First-principles data

| Formula | Space group | Case | Method | Remark | Ionization energy (IP) of the cut face with Ti and O outermost [eV] | Ionization energy (IP) of the cut face with Ba and O outermost [eV] |
|---|---|---|---|---|---|---|
| barium titanate (BaTiO3) | P4mm | (100) slab, tetragonal perovskite structure, 15.9 Å slab, relaxed in the 1×1 cell, cut between atomic planes 1.99 Å apart, with Ti and O outermost on one side and Ba and O on the other | r²SCAN | in r2SCAN the structure is unstable, or nearly so, even before it's strained; may depend on the slab's thickness; may be a surface state | 5.93 | 2.22 |